DFT results

Compound	Space group	Method	Real part ε1 of the complex permittivity for 633 nm light	Imaginary permittivity ε″ at 633 nm
Sn2Nb3HfC2	P3m1, no. 156	r2SCAN	0.31	17